Calculated properties

Q: What does r2SCAN give for V2CoNiSi2 (P-6m2, #187) (superlattice, 1/1 stacking)?
A: The density is 6.524 g/cm³, the mean distance to the nearest neighbour is 2.379 Å, the lattice constant a is 3.976 Å, the lattice constant c is 5.124 Å, the mean distance from Ni to its 3 nearest neighbours is 2.296 Å and the mean distance from Co to its 3 nearest neighbours is 2.296 Å.

Q: What does PBEsol give for MnCuCo4Sn2 (P4/mmm, #123) (superlattice, 2/2 stacking)?
A: The volume is 13 Å³/atom.

Q: What does PBEsol give for YInAl2 (P4/mmm)?
A: The volume is 20 Å³/atom.

Q: What does PET-MAD-S 1.6 (machine-learned potential) give for Cu2SnSb (P-6m2, #187)?
A: The formation energy is 0.0 eV/atom.

Task: estimate the r²SCAN+D3(BJ) result for ordered Ti0.5Zr0.5S0.5Se1.5 (Pm, #6).
Answer: formation energy -1.5 eV/atom

Q: What does RPA@r²SCAN give for TaSi2 (tantalum disilicide) (I4/mmm, #139)?
A: The formation energy is -0.4 eV/atom.
Experiment gives TaSi2 (P6222) a formation enthalpy of -28 kcal/mol (298 K).

Task: estimate the PET-OMAD-S (machine-learned potential) result for CsBiS2 (R3m, #160).
Answer: formation energy -0.8 eV/atom

Q: What does PET-OMat-S (machine-learned potential) give for ordered Hf0.5Ti0.5CoB3 (C2/m, #12) (superlattice, 2/2 stacking)?
A: The volume is 9 Å³/atom.

Q: What does vdW-DF give for ordered YSi1.5Ge1.5 (C2/m, #12) (superlattice, 2/2 stacking)?
A: The density of states within about 0.4 eV of the Fermi level is 0.350 states/eV per atom.

Q: What does ωB97X give for GeHfO3 (R3m, #160)?
A: The computed band gap is 9.5 eV.

Task: estimate the GAM result for WNi3 (P4/mmm, #123).
Answer: density of states within about 0.4 eV of the Fermi level 1.573 states/eV per atom

Task: estimate the HSE06 result for phi-AgIn2.
Answer: computed band gap 0.0 eV
Measurements on it find a band gap of 0 eV (C16, a metal, no gap).

Q: What does r2SCAN give for ordered SrNiCuSi0.5Ge0.5 (P3m1, #156) (superlattice, 2/2 stacking)?
A: The computed band gap is 0.0 eV.

Task: estimate the EAM (force field) result for Pt4CoNi (P4/nmm) (2 + 2 superlattice).
Answer: bulk modulus 244 GPa

Q: What does B3LYP give for ordered GeIn0.5Ga0.5BiSe (P3m1, #156) (superlattice, 1/1 stacking) (remark: doubtful: the result may owe much to the strain of another method's geometry)?
A: The computed band gap is 1.1 eV.

Task: estimate the TASK result for RbAuC2 (P4/mmm).
Answer: onset of strong absorption (10 per μm) 3.139 eV, reflectance at 589 nm 11.45 %, refractive index at 589 nm 2.023, extinction coefficient at 589 nm 0.000, refractive index at 193 nm 1.437 and extinction coefficient at 193 nm 0.505